Computed values

DFT (r2SCAN) gives a vanadium atom occupying a Pd lattice site in pyrite-type PdN2 in Pa-3, #205 (1-in-16 replacement) (remark: doubtful) a relative change in mean atomic volume of -1.776 %.

DFT (r2SCAN) predicts that Ti5In2As in Fmmm has a DOS near E_F (about ±0.4 eV) of 0.769 states/eV per atom.

DFT-PBEsol predicts that a thin (100)-oriented layer of NbPt3 (approx. thickness 9 Å, Au instead of the outermost Pt) has a WF of 5.14 eV.

hybrid DFT (HSE06) gives the neutral point defect V_Ga in tetragonal BaPt2Ga2 in I4/mmm, #139 (25-site supercell, all Δμ = 0 relative to the elemental phases) (remark: doubtful: it includes the strain energy of another functional's geometry) a formation energy E_f of 1.58 eV.

Stillinger-Weber (force field) predicts that orthorhombic HgZn4S3Se2 in Imm2, #44 (remark: without LO-TO splitting) has a highest optical phonon frequency at Γ of 448 cm-1.

SCAN+rVV10 predicts that cubic Li8Rh4Al3Ga in P-43m, #215 has a volume per atom of 12.9 Å³/atom.

DFT-PBEsol gives a thin (11-20)-oriented layer of BaPdP (thickness: approx. 8 Å, indexing: ordered cell, substitution: Sr for outermost Ba) a WF of 3.60 eV.

EV93 gives rhombohedral Mg2Zn3SSe4(11-20) surface in R3m, #160 (thickness t = 8.0 Å) a theoretical minimum vertical band gap of 2.682 eV.

DFT (r2SCAN) predicts that KGaH2 in Cmcm has a formation energy per atom of -0.30 eV/atom.

MACE-MPA-0 (machine-learned potential) predicts that HfNbCSn in P63mc has a volume per atom of 16.8 Å³/atom.

DFT-PBEsol predicts that monoclinic LaCuO3 in P21/c, #14 (remark: doubtful) has a m_e* of 3.30 m_0.

hybrid DFT (HSE06) predicts that the point defect Lu_Y (6-fold site) in rhombohedral Y7CoI12 in R-3, #148 (14.3% Lu-doped) has an a-axis length of 15.54 angstrom, a c lattice constant of 10.84 angstrom, an average distance from the impurity site to the 6 nearest atoms of 2.983 angstrom and a relative change in mean atomic volume of -0.485 %.

hybrid DFT (HSE06) predicts that monoclinic ordered Hf0.75Zr0.25O2 in Pm, #6 has a theoretical band gap of 4.57 eV.

r2SCAN+rVV10 gives orthorhombic Ti2Ni3Si4(1 1 0) surface in Cmce, #64 (thickness t = 9.4 Å) a specific surface energy of 2.21 J/m^2.

mBEEF gives the point defect Ge_Al (next to 6 Al and 8 Ni) in tetragonal PtNi2CuAl4 in P4mm, #99 (1-in-16 replacement) a DOS near E_F (about ±0.4 eV) of 0.324 states/eV per atom.

DFT-PBEsol gives a thin (001)-oriented layer of RbNaMgO2 (thickness: approx. 9 Å, indexing: ordered cell, substitution: Tl for outermost Rb) an E_vac − E_VBM of 4.00 eV.